{"compound": "Al for Si in plane 4 (site 8, with 4 Si as neighbours) at a contact of amorphous Ti0.50Si0.50 on Si, wide sample 7", "method": "a tunnelling model on r2SCAN (VASP, relaxed, force limit: 0.01)", "log10 of the contact resistivity in Ω cm²": -9.25}
{"compound": "In-for-Si substitution in layer 2 of a-Ti0.50Si0.50/Si interface sample 7 (site 4, NN: 1 Ti + 4 Si)", "method": "a tunnelling model on r2SCAN (VASP, relaxed, spin orbit: False)", "log10 of the contact resistivity in Ω cm²": -9.04}